We ran r²SCAN on SrIr₂O₆ in No. 162 and found that its elongation of the equilibrium morphology is 1, its flatness of the equilibrium crystal habit is 1.25, its surface energy weighted by Wulff facet area fractions is 0.873 J m-2, its formation energy E_f of 5 nm NPs is -1.300 eV per atom and its sphericity of the Wulff shape is 0.89.

When Ti₂Co₁₂P₇ in No. 174 is calculated with r²SCAN, the elongation of the equilibrium morphology is 1.02, the flatness of the equilibrium crystal habit is 1, the surface energy weighted by Wulff facet area fractions is 2.00 J m-2, the formation energy E_f of 5 nm NPs is -0.480 eV per atom and the sphericity of the Wulff shape is 0.95.

We ran r²SCAN on SrGd₂O₄ in No. 62 and found that its elongation of the equilibrium morphology is 1.079, its flatness of the equilibrium crystal habit is 1.18, its largest {hkl} Wulff area fraction is 27 %, its surface energy weighted by Wulff facet area fractions is 1.12 J m-2, its formation energy E_f of 5 nm NPs is -3.374 eV per atom and its sphericity of the Wulff shape is 0.93.

When Th₅Ge₄As in No. 87 is calculated with r²SCAN+rVV10, the elongation of the equilibrium morphology is 1, the flatness of the equilibrium crystal habit is 1, the surface energy weighted by Wulff facet area fractions is 1.103 J m-2, the formation energy E_f of 5 nm NPs is -0.777 eV per atom and the sphericity of the Wulff shape is 0.81.

When rock-salt YBi in No. 225 is calculated with r²SCAN+rVV10, the elongation of the equilibrium morphology is 1, the flatness of the equilibrium crystal habit is 1, the largest {hkl} Wulff area fraction is 100 %, the surface energy weighted by Wulff facet area fractions is 0.688 J m-2, the formation energy E_f of 5 nm NPs is -0.941 eV per atom and the sphericity of the Wulff shape is 0.81.

We ran r²SCAN on Ti₃MoRh in No. 63 and found that its elongation of the equilibrium morphology is 1, its flatness of the equilibrium crystal habit is 1.19, its largest {hkl} Wulff area fraction is 23 %, its surface energy weighted by Wulff facet area fractions is 2.25 J m-2, its formation energy E_f of 5 nm NPs is -0.168 eV per atom and its sphericity of the Wulff shape is 0.94.

We ran r²SCAN on MoP in No. 187 and found that its elongation of the equilibrium morphology is 1, its flatness of the equilibrium crystal habit is 1.02, its surface energy weighted by Wulff facet area fractions is 2.20 J m-2, its formation energy E_f of 5 nm NPs is -0.460 eV per atom, its sphericity of the Wulff shape is 0.95 and its area fraction of {0001} facets in the Wulff shape is 3 %.

When MnNi6Zn in P4/mmm is calculated with r²SCAN, the elongation of the equilibrium morphology is 1.01, the flatness of the equilibrium crystal habit is 1, the surface energy weighted by Wulff facet area fractions is 2.14 J m-2, the formation energy E_f of 5 nm NPs is 0.036 eV per atom and the sphericity of the Wulff shape is 0.94.

When NaNi₅As₃ in No. 63 is calculated with r²SCAN, the elongation of the equilibrium morphology is 1.11, the flatness of the equilibrium crystal habit is 1.05, the largest {hkl} Wulff area fraction is 19 %, the surface energy weighted by Wulff facet area fractions is 1.148 J m-2, the formation energy E_f of 5 nm NPs is -0.232 eV per atom and the sphericity of the Wulff shape is 0.96.

When HfCoGe in No. 62 is calculated with r²SCAN, the elongation of the equilibrium morphology is 1.05, the flatness of the equilibrium crystal habit is 1.058, the largest {hkl} Wulff area fraction is 24 %, the surface energy weighted by Wulff facet area fractions is 2.00 J m-2, the formation energy E_f of 5 nm NPs is -0.392 eV per atom and the sphericity of the Wulff shape is 0.95.

We ran r²SCAN+rVV10 on La₃SiBr₃ in No. 221 and found that its elongation of the equilibrium morphology is 1, its flatness of the equilibrium crystal habit is 1, its surface energy weighted by Wulff facet area fractions is 0.571 J m-2 and its formation energy E_f of 5 nm NPs is -1.482 eV per atom.

When Hf2Zr2C3 in C2/m is calculated with r²SCAN, the elongation of the equilibrium morphology is 1, the flatness of the equilibrium crystal habit is 1.095, the largest {hkl} Wulff area fraction is 59 %, the surface energy weighted by Wulff facet area fractions is 1.96 J m-2, the formation energy E_f of 5 nm NPs is -0.691 eV per atom and the sphericity of the Wulff shape is 0.84.

When TaCuGa2 in P4/mmm is calculated with r²SCAN, the elongation of the equilibrium morphology is 1.11, the flatness of the equilibrium crystal habit is 1, the surface energy weighted by Wulff facet area fractions is 1.65 J m-2, the formation energy E_f of 5 nm NPs is -0.008 eV per atom and the sphericity of the Wulff shape is 0.93.

We ran r²SCAN+rVV10 on La₂SI₂ in No. 166 and found that its elongation of the equilibrium morphology is 1, its flatness of the equilibrium crystal habit is 4.895, its largest {hkl} Wulff area fraction is 69 %, its surface energy weighted by Wulff facet area fractions is 0.25 J m-2 and its formation energy E_f of 5 nm NPs is -1.918 eV per atom.

We ran r²SCAN+rVV10 on Cd3ZnSe4 in P-43m and found that its elongation of the equilibrium morphology is 1, its flatness of the equilibrium crystal habit is 1, its largest {hkl} Wulff area fraction is 96.2 %, its surface energy weighted by Wulff facet area fractions is 0.49 J m-2, its formation energy E_f of 5 nm NPs is -0.636 eV per atom and its sphericity of the Wulff shape is 0.92.

When Ca₃LaO₄ in No. 12 is calculated with r²SCAN, the elongation of the equilibrium morphology is 1.02, the flatness of the equilibrium crystal habit is 1.083, the surface energy weighted by Wulff facet area fractions is 0.70 J m-2, the formation energy E_f of 5 nm NPs is -3.004 eV per atom and the sphericity of the Wulff shape is 0.89.